single Br_Si defect 1.5 Å beneath the Si-terminated CoSi₂(111) surface / RPBE on rescaled rev-vdW-DF2 geometries (remark: the same calculation in rev-vdW-DF2 missed its lab check on pure metals; the thin clean slab is slightly more stable with its upper planes slid; metastable, as the impurity lies over 1 eV lower away from the site) / E_sub (Br from HBr(g) − ½H₂(g), Si to Si(s)) 3.78 eV / seg. energy (ref. like site at depth 6.1 Å, negative favors this site) 0.07 eV
substitutional Ni atom in the top layer of Ru(0001) / rev-vdW-DF2 (remark: this method missed its lab check on pure metals) / Ni-for-Ru replacement energy (reference states: ferromagnetic solid for Ni, elemental solid for Ru) -0.03 eV / seg. energy (ref. like site at depth 4.2 Å, negative favors this site) -0.36 eV
Al-doped Cu(100) (one substitutional dopant, site 3.6 Å below the surface) / rev-vdW-DF2 (remark: this method missed its lab check on pure metals) / substitution energy of Al for Cu relative to bulk Al and bulk Cu -0.71 eV / seg. energy (ref. like site at depth 5.4 Å, negative favors this site) 0.00 eV
H substituting for one Sc atom at a depth of 0.2 Å in Al/Sc-terminated Al₃Sc(111), H sits at the side of the vacancy, whose formation is included / r2SCAN+rVV10 on rescaled rev-vdW-DF2 geometries (remark: the same calculation in rev-vdW-DF2 missed its lab check on pure metals) / substitution energy (H taken from gaseous ½ H2, Sc returned to solid Sc) 2.34 eV / seg. energy (ref. like site at depth 4.9 Å, negative favors this site) -0.77 eV
Mo in place of one Co atom in the top plane of the ferromagnetic Co(0001) surface / r2SCAN+rVV10 on rescaled rev-vdW-DF2 geometries (remark: the same calculation in rev-vdW-DF2 missed its lab check on pure metals) / reaction energy for substituting Mo for Co, consuming solid Mo and forming ferromagnetic solid Co 1.37 eV / seg. energy (ref. like site at depth 4.0 Å, negative favors this site) 0.15 eV
Sn in place of one Pd atom 4.5 Å below the Pd(111) surface / r2SCAN+rVV10 on rescaled rev-vdW-DF2 geometries (remark: the same calculation in rev-vdW-DF2 missed its lab check on pure metals) / substitutional defect formation energy with chemical potentials from solid α-Sn and solid Pd -2.38 eV
Si-terminated MnP-type RhSi(011) with Al substituted for one Rh atom 0.5 Å below the surface, c > a > b cell setting / r2SCAN+rVV10 on rescaled rev-vdW-DF2 geometries (remark: the same calculation in rev-vdW-DF2 missed its lab check on pure metals) / substitution energy of Al for Rh relative to bulk Al and bulk Rh 1.56 eV / seg. energy (ref. like site at depth 3.3 Å, negative favors this site) 0.01 eV
Mo in place of one Ni atom 5.0 Å below the Ni/Si-terminated NiSi(010) surface, axes b < a < c / r2SCAN+rVV10 on rescaled rev-vdW-DF2 geometries (remark: the same calculation in rev-vdW-DF2 missed its lab check on pure metals) / reaction energy for substituting Mo for Ni, consuming solid Mo and forming ferromagnetic solid Ni 1.81 eV
single S_Al defect 5.8 Å beneath the Al-terminated RuAl(100) surface / rev-vdW-DF2 (remark: this method missed its lab check on pure metals) / incorporation energy of S in place of Al (vs. gaseous H₂S less H₂ for S, crystalline Al for the removed atom) 1.28 eV
substitutional Al on the Ti site in amorphous TiSi, averaged over sites / r2SCAN meta-GGA (remark: not checked against measurements; a learned potential made the glass) / E_sub (vs. bulk Al and bulk Ti) 1.22 eV
one phosphorus atom incorporated in delta-phase Ni₂Si at the silicon lattice site 0.6 Å below the (100) surface terminated by nickel, c > a > b cell setting / RPBE on rescaled rev-vdW-DF2 geometries (remark: the same calculation in rev-vdW-DF2 missed its lab check on pure metals; the clean slab may be magnetic) / E_form(P_Si) with respect to PH₃(g) − 3/2 H₂(g) and solid Si -0.33 eV
Cl in place of one Ir atom 1.8 Å below the Ir(100) surface / rev-vdW-DF2 (remark: this method missed its lab check on pure metals; the real surface reconstructs, unlike this one; metastable, as the impurity lies over 1 eV lower away from the site) / E_sub (Cl from HCl(g) − ½H₂(g), Ir to Ir(s)) 5.06 eV / seg. energy (ref. like site at depth 3.8 Å, negative favors this site) 0.20 eV
Cu-doped Mo(110) (one substitutional dopant, site 4.4 Å below the surface) / RPBE on rescaled rev-vdW-DF2 geometries (remark: the same calculation in rev-vdW-DF2 missed its lab check on pure metals) / substitution energy of Cu for Mo relative to bulk Cu and bulk Mo 1.06 eV
θ-CuAl₂(001) slab with one Zn atom substituted at the Cu site 3.5 Å below its Al-terminated surface / rev-vdW-DF2 (remark: this method missed its lab check on pure metals) / substitution energy of Zn for Cu relative to bulk Zn and bulk Cu 0.63 eV
single P-for-Ti substitution 0.6 Å deep in the Si/Ti-terminated C54-TiSi₂(131) slab, shortest axis a, longest axis c, phosphorus relaxes out of the lattice site / r2SCAN+rVV10 on rescaled rev-vdW-DF2 geometries (remark: the same calculation in rev-vdW-DF2 missed its lab check on pure metals; run without spin, though it may be magnetic; metastable, as the impurity lies lower away from the site) / E_form(P_Ti) with respect to PH₃(g) − 3/2 H₂(g) and solid Ti 2.28 eV / seg. energy (ref. like site at depth 4.6 Å, negative favors this site) -1.59 eV
Ru-doped W(100) (one substitutional dopant, site 1.5 Å below the surface) / BEEF-vdW on rescaled rev-vdW-DF2 geometries (remark: the same calculation in rev-vdW-DF2 missed its lab check on pure metals) / substitution energy of Ru for W relative to bulk Ru and bulk W 0.59 eV / seg. energy (ref. like site at depth 4.6 Å, negative favors this site) 0.01 eV
N substituting for one Si atom in the outermost atomic layer of Si-terminated TaSi₂(101̄2), optimized geometry has N off its nominal site / BEEF-vdW on rescaled rev-vdW-DF2 geometries (remark: the same calculation in rev-vdW-DF2 missed its lab check on pure metals) / E_form(N_Si) with respect to NH₃(g) − 3/2 H₂(g) and solid Si 1.23 eV / seg. energy (ref. like site at depth 4.2 Å, negative favors this site) -1.98 eV
As_Al in CoAl(110) (Al/Co-terminated, site depth 2.1 Å) / rev-vdW-DF2 (remark: this method missed its lab check on pure metals) / E_form(As_Al) with respect to AsH₃(g) − 3/2 H₂(g) and solid Al 0.03 eV / seg. energy (ref. like site at depth 4.1 Å, negative favors this site) -0.47 eV
Ir on W's site in amorphous W64B20N16, mean over sites / PBEsol on r2SCAN geometries (remark: not checked against measurements; a learned potential made the glass) / E_sub (vs. bulk Ir and bulk W) -0.04 eV
ZrSi₂(021) slab with one N atom substituted at the Zr site 4.3 Å below its Si-terminated surface, axes c < a < b, N relaxes off the site / BEEF-vdW on rescaled rev-vdW-DF2 geometries (remark: the same calculation in rev-vdW-DF2 missed its lab check on pure metals) / E_form(N_Zr) with respect to NH₃(g) − 3/2 H₂(g) and solid Zr 4.20 eV / seg. energy (ref. like site at depth 4.6 Å, negative favors this site) -0.43 eV
Si in place of one Ni atom 0.7 Å below the Si-terminated NiSi2(111) surface / RPBE on rescaled rev-vdW-DF2 geometries (remark: the same calculation in rev-vdW-DF2 missed its lab check on pure metals) / reaction energy for substituting Si for Ni, consuming solid Si and forming ferromagnetic solid Ni 2.15 eV / seg. energy (ref. like site at depth 3.8 Å, negative favors this site) -0.67 eV
substitutional Al on the Ta site in amorphous Ta₇₅Si₂₅, averaged over sites / PBEsol on r2SCAN geometries (remark: not checked against measurements; a learned potential made the glass) / E_sub (vs. bulk Al and bulk Ta) -0.05 eV
In in place of one Rh atom 0.2 Å below the Al/Rh-terminated RhAl(110) surface, In relaxes off the site / RPBE on rescaled rev-vdW-DF2 geometries (remark: the same calculation in rev-vdW-DF2 missed its lab check on pure metals) / E_form(In_Rh) with respect to InH₃(g) − 3/2 H₂(g) and solid Rh -0.69 eV / seg. energy (ref. like site at depth 4.3 Å, negative favors this site) -2.93 eV
O in place of one N atom 2.1 Å below the TiN(100) surface / BEEF-vdW on rescaled rev-vdW-DF2 geometries (remark: the same calculation in rev-vdW-DF2 missed its lab check on pure metals; run without spin, though it may be magnetic) / substitution energy (O taken from gaseous H2O minus H2, N returned to gaseous NH3 minus 3/2 H2) 0.27 eV